Computed values

Ca3RhGa3Ge2 [P-62m], neutral Ge-on-Ga antisite, 27-atom cell, from the pure elements by PBEsol => ΔE_f -0.07 eV
In4AlP3Sb2 [I-4m2], Ti_In defect (next to 4 P), 1 in 12 by r2SCAN+rVV10 => total spin magnetic moment of the cell 1 μ_B, largest on-site spin moment 0.788 μ_B